Computed values

1. Ag Σ5(310) with Be and O: VASP (PBEsol) grain boundary formation energy -1.39 J m⁻², interface separation work (W_sep) 1.56 J m⁻², excess volume per GB area ΔV/A 0.953 Å
2. Σ5(210) V bicrystal with Hf at the boundary: our DFT code (PBE) grain boundary formation energy 0.562 J m⁻², GB segregation energy -0.770 eV per solute, embrittling energy 0.231 eV per solute, energy of segregation of the least tightly bound solute -0.770 eV
3. W Σ5(210) GB + B + N: our DFT code (PBE) grain boundary formation energy -2.75 J m⁻², interface separation work (W_sep) 5.21 J m⁻², excess volume per GB area ΔV/A 0.665 Å
4. Ti Σ7(21-30) with Ni and Ru: DFT (PBE) grain boundary formation energy -0.310 J m⁻², interface separation work (W_sep) 3.51 J m⁻², GB segregation energy -1.06 eV per solute, energy of segregation of the least tightly bound solute -1.10 eV
5. Ir Σ5(310) with B: VASP (PBEsol) grain boundary formation energy 0.545 J m⁻², embrittling energy 0.247 eV per solute, energy of segregation of the least tightly bound solute -1.90 eV, excess volume per GB area ΔV/A 0.558 Å
6. ruthenium (10-12) twin interface decorated with two boron atoms: VASP (PBEsol) grain boundary formation energy -0.478 J m⁻², interface separation work (W_sep) 5.62 J m⁻², embrittling energy 0.741 eV per solute
7. Mo Σ5(210) with two B: our DFT code (PBE) grain boundary formation energy -2.39 J m⁻², interface separation work (W_sep) 4.98 J m⁻², excess volume per GB area ΔV/A 0.758 Å
8. Σ5(210) Al bicrystal with Ni at the boundary: our DFT code (PBE) grain boundary formation energy 0.198 J m⁻², interface separation work (W_sep) 1.82 J m⁻², energy of segregation of the least tightly bound solute -0.731 eV, excess volume per GB area ΔV/A 0.633 Å